DFT results

In2AsSb [P3m1] by PBEsol → volume 31.4 A^3/atom
Al3GaS6 [R3] by WC → volume 17.6 A^3/atom